We ran r2SCAN+rVV10 on cubic In2Ge2O7 and found that its ΔEf is -1.92 eV per atom. We ran r2SCAN on the Ir2 Pt1 Ti2 Zn1 (311) surface [Cmmm] and found that its specific surface energy is 1.60 J/m^2. When La1 Ni1 Si2 [Cmcm] is calculated with revTPSS, the magnetic moment is 0.00 Bohr magnetons per atom. When the Ir2 Ru1 Zn9 (0001) surface [R-3m] is calculated with the study of adsorption in HSE06 (starting from r2SCAN's structures), the CH3 adsorption energy (HSE06) is 0.80 eV. When MgCrO4 [P-1] is calculated with r2SCAN, the calculated density is 3.23 g/cm3 and the cohesive energy of the solid is 5.02 eV per atom. When α-Y2Si2O7 [P-1] is calculated with r2SCAN+rVV10, the K0 is 103 GPa. Measurements on Y2Si2O7 (γ, P21/c) find a bulk modulus of 112 GPa (ceramic). We ran HSE06 on H3 Li1 O6 Sn2 [Pnma] and found that its theoretical Eg is 4.76 eV. When Ca3 Cd1 S1 Se3 [Pm-3m] is calculated with r2SCAN, the ΔEf is -1.92 eV per atom. When Ag1 O1 [I41/a] is calculated with the study of doping limits (r2SCAN, against HSE06's band edges), the VBM-referenced Fermi energy at the hole-doping limit is 0.26 eV and the EC − EF at the n-type doping limit is -0.58 eV. When the Ga3 Mn1 Nb11 O36 W1 (110) surface [P1] is calculated with r2SCAN, the specific surface energy is 0.92 J/m^2. We ran r2SCAN+rVV10 on monoclinic GaAlO3 [C2/m] and found that its ΔEf is -2.75 eV per atom. When Mg13 Ni4 O18 V1 [C2/m] is calculated with r2SCAN+U, the theoretical smallest direct band-gap energy Eg,dir is 1.52 eV. When a H interstitial in Pt1 Y2 [Pnma] is calculated with r2SCAN, the H–host binding energy for a single guest atom is 0.60 eV, the excess volume of the cell with one added H atom over the pristine cell is 0.7 Å³ and the change in total magnetic moment of the cell on adding one H atom is 0.00 μ_B. When TmLu3Al8 [R3m] is calculated with PBEsol, the K0 is 89 GPa. We ran r2SCAN on Ba5 F36 Ge1 K6 Li5 Rb1 Zn6 [Cm] and found that its atomic volume is 13.5 Å^3/atom. When Se4 Sn1 Te8 Zn11 [P1] is calculated with r2SCAN+rVV10, the K0 is 49 GPa.